Calculations on tetragonal Au2SeTa3 in P4/nmm, No. 129 with r2SCAN+rVV10 yield a cell volume per atom of 18.1 Å^3/atom. Calculations on trigonal Fe2Ga3Mn4 in P-3m1, No. 164 with r2SCAN yield a density of 7.34 g/cm3, a ΔE vs. competing phases of 52 meV/atom, an atomisation energy per atom of 3.55 eV atom⁻¹ and a Fermi-level density of states of 0.57 per eV per atom. With r2SCAN, we obtain for orthorhombic GeIn2O2 in Cmcm, No. 63 a cell volume per atom of 19.4 Å^3/atom. With r2SCAN+rVV10, we obtain for rhombohedral As2HfNi in R-3m, No. 166 a density of 9.64 g/cm3, a ΔE vs. competing phases of 31 meV/atom, an atomisation energy per atom of 5.17 eV atom⁻¹ and a Fermi-level density of states of 0.46 per eV per atom. With r2SCAN+U, we obtain for monoclinic CuNiO2 in C2/m, No. 12 a heat of formation of -1.01 eV atom⁻¹. Calculations on tetragonal InLi3P2 in I-42d, No. 122 with r2SCAN yield a heat of formation of -0.71 eV atom⁻¹. Calculations on tetragonal CuGaMgMnO4 in I-4, No. 82 with HSEsol yield a cell volume per atom of 11.9 Å^3/atom. With r2SCAN, we obtain for wurtzite-derived Mg2SbN3 in Cmc21 a magnetic moment per atom of 0.00 μB/atom.